Simulation summary

| Crystal | System | Method | Remark | Binding energy E_b of the hafnium 4f7/2 level with respect to the vacuum level of the surface without adsorbates (calibrated to one measured line) [eV] |
|---|---|---|---|---|
| (1̄11)-oriented monoclinic HfO₂ after surface hydroxylation (2.3 × 10¹⁴ terminal and 2.3 × 10¹⁴ bridging OH groups/cm²) | Hf atom (in C9H17HfN2; bonded to 2 N and 5 C, and to 2 O of the surface) of the adsorbed product of the step O-H* + HfCp(NMe2)3 → O-Hf(C5H5)(NMe2)2* + HNMe2, surface coverage 0.76 nm⁻² | HSE06 ΔSCF on r2SCAN+rVV10 geometries | its lab check passed, but had no case like this; its calibration, in a metal, may not carry over; the product may have lower forms; less sure for a transition metal in a compound | 21.01 |